First-principles data

NH3-assisted reaction of H2O with Si(SiH3)(OH)2-H (Si cluster model) that breaks the Si–H bond in aqueous solution, microsolvated by 3 extra waters, 1 mol/L etchant, associative route / ωB97M-V/SMD//B3LYP-D4 (remark: this method missed its lab check) / electronic energy of the reactant complex relative to the separated reactants -44.8 kJ/mol / electronic energy of the first transition state relative to the separated reactants (Si-O forms and H transfer) -12.9 kJ/mol / electronic energy of the intermediate relative to the separated reactants (adduct) -35.2 kJ/mol / electronic energy of the second transition state relative to the separated reactants (Si-H breaks and H transfer) 13.7 kJ/mol / electronic energy of the product complex relative to the separated reactants -111.7 kJ/mol
non-crystalline In–Ga–Zn oxide with [In]:[Ga]:[Zn] = 3:1:2, O atom (bonded to 1 Ga and 3 Zn; to 1 Ga and 2 Zn without the defect; 2.88 Å from the defect) at an O vacancy with one H 2.8 Å away (charge -1; as H on metal; the missing O was bonded to 2 In, 1 Ga and 1 Zn; the metals nearest to the vacant site are In at 1.5 Å, In at 2.1 Å, Zn at 2.2 Å, Ga at 2.2 Å and Ga at 3.4 Å) / LAK on r²SCAN geometries (remark: such values missed their lab check; a learned potential made the glass; metals trap two of the electrons, and in HSE06 such forms are almost never as stable as charge +1) / quadrupole coupling C_Q of ¹⁷O -3.38 MHz
clean C54-TiSi2(001) slab, Cl atom (in Cl3W; bonded to W) of reacted WCl6 (split into Cl3W (on Si and Ti) and 3 × Cl (on Ti)), coverage 0.64 × 10¹⁴ cm⁻² / r²SCAN ΔSCF on r²SCAN+rVV10 geometries (remark: not checked against measurements; the thin slab distorts; the surface is metastable, as it has a lower form; other products may be lower) / initial-state part of the Cl 2p3/2 shift (relative to Cl bonded to W in gaseous WCl6, after adding the adsorbate-free surface's work function) -2.46 eV
gaseous RuOI, name: iodooxoruthenium / G0W0@ωB97X-D3(BJ)//ωB97X-D3(BJ) (remark: not checked against measurements; a ground state's spin is unsure) / binding energy of occupied level 7 (counted from the highest, with levels of like energy grouped) 10.7 eV / binding energy of occupied level 8 (counted from the highest, with levels of like energy grouped) 10.9 eV / binding energy of occupied level 9 (counted from the highest, with levels of like energy grouped) 10.9 eV / binding energy of occupied level 10 (counted from the highest, with levels of like energy grouped) 11.6 eV / binding energy of occupied level 11 (counted from the highest, with levels of like energy grouped) 12.3 eV / binding energy of occupied level 12 (counted from the highest, with levels of like energy grouped) 12.7 eV
lone Rh adatom at a step of Ag(100) whose edge runs along a close-packed row / transition-state theory on r²SCAN+rVV10 (remark: this method missed its lab check on barriers; the adatom is metastable, as it's lower once it enters or rearranges the surface) / rate per path of hopping on the terrace (25 °C) 0.0025 s⁻¹ / rate per path of hopping on the terrace (100 °C) 2.8 s⁻¹ / rate per path of hopping on the terrace (250 °C) 8400 s⁻¹ / rate per path of hopping on the terrace (400 °C) 710000 s⁻¹
a shorted capacitor of polar (Pca21) ZrO2 (111) between Ru(0001) electrodes, 6 cation planes thick, hcp Ru strained to fit the film, abrupt single-domain model, polarization counted from cubic fluorite, polarized from bottom to top, with one O vacancy just above cation plane 5 from the bottom (by its place in the cubic fluorite), on a site that is fourfold in the bulk, one per 46 Å², neutral cell / PBEsol with a finer k-mesh on r²SCAN+rVV10 geometries (remark: not checked against measurements) / vacancy formation energy (relative to O2 at 0 K, uncorrected) 5.49 eV
non-crystalline In–Ga–Zn oxide with [In]:[Ga]:[Zn] = 3:1:1, O atom (neighbours Zn at 2.05 Å (which has 4 O), Zn at 2.08 Å (4 O), In at 2.10 Å (5 O), In at 2.16 Å (4 O); 2.46 Å from the defect) at an O vacancy (charge +2; the missing O was bonded to 3 In and 1 Zn; nearest metals In at 2.5 Å, In at 2.6 Å, Zn at 2.7 Å, In at 2.9 Å and In at 3.4 Å) / HSE06 on r²SCAN geometries (remark: such values missed their lab check; a learned potential made the glass) / quadrupole coupling C_Q of ¹⁷O 2.82 MHz / field-gradient asymmetry η 0.58
clean Cu(111), band of the bend of CH bonded to two C and Cu (mixed with the bend of CH bonded to two C and Ru; the 6th highest in wavenumber of 8 such; one mode per cell) at the reacting site after the step RuCp2 → Ru(C5H5)* + C5H5*, computational cell 0.9 nm² in area / r²SCAN+rVV10 (remark: not checked against measurements; the product may have lower forms) / infrared intensity (per cell, field normal to the surface) 0.0 km/mol